Calculations on Al1 C3 W4 (P6_3/mmc) with MACE-MPA-0 (machine-learned potential) yield a shear modulus (VRH average) of 105.6 GPa, a VRH-averaged elastic modulus E of 280.6 GPa, a C11 of 402.2 GPa, a C12 of 206.7 GPa, a C13 of 213.5 GPa and a C33 of 383.2 GPa.
With PBE+D3(BJ), we obtain for ordered TaW0.5Mo0.5Se4 (P3m1) (biaxially strained by +3% in the (0001) plane, cell otherwise fixed) (remark: doubtful) an electronic DOS in a window of about ±0.4 eV centered on the Fermi energy of 0.355 states/eV per atom.
With DFT (PBEsol), we obtain for ordered Sn0.125Si0.875C (R3m) (under +3.6% shear between [0001] and [1-100]) (remark: doubtful) a me* of 0.51 m₀.
Calculations on As1 Cr4 Li1 O8 (Imm2) with HSE06 hybrid DFT yield a calculated minimum direct band gap of 3.026 eV and a largest atomic spin magnetic moment of 2.859 μB.
Calculations on Zn3P2O8 (C2/c) with HSE06@PBE yield a calculated minimum direct band gap of 5.303 eV.
Calculations on Co5Pd3 (Pm) (+0.5% biaxial strain in the (100) plane) with DFT (PBEsol) yield a maximum distance from Pd to its first-shell neighbors of 2.811 Å and a (100) out-of-plane strain of -0.421 %.
With DFT-LDA, we obtain for As1 Ge2 Sn1 (Pmm2) (at 2 GPa) an average Fermi velocity of 9.912 10⁵ m/s.
With GFN1-xTB (tight binding), we obtain for ordered InSb0.25As0.75 (P3m1) a cell volume per atom of 29.6 Å³/atom.
With r2SCAN meta-GGA, we obtain for ordered W0.5Mo0.5S2 (P-6m2) a harmonic mean of the directional hole effective masses of 0.649 m₀.
Calculations on Pb3Zn3S2Se4 (P4mm) with DFT (PBE) yield a ΔHf of -0.39 eV per atom.
Calculations on antiperovskite Ca3SnO (Pm-3m) with HSE06 hybrid DFT yield a calculated E_gap of 0.24 eV.
Calculations on Ag1 Br2 H1 Mg1 (Pmmm) with DFT-LDA yield a ΔHf of -0.75 eV per atom.